Formula	Symmetry	Case	Method	Remark	Isotropic ²⁷Al hyperfine coupling a [MHz]	Axial ²⁷Al hyperfine coupling b (A∥ = a + 2b) [MHz]
α-Al2O3	R-3c	substitutional lanthanum on the aluminum site neighboring the oxygen self-interstitial, charge +1, spin 1/2, about C1 symmetry, nucleus: Al with 6 O at 1.77 to 1.96 Å, 1.78 Å from the atom with the most spin	DD-PBE0 on HSE06 geometries	the isotropic part lacks core polarization	-16.8	1.61
wurtzite AlN	-	substitutional gallium on the aluminum site neighboring a nitrogen vacancy, charge +2, spin 1/2, about Cs symmetry, nucleus: Al with 3 N at 1.82 Å, 3.63 Å from the atom with the most spin	PBEsol on HSE06 geometries	the isotropic part lacks core polarization	-1.93	2.28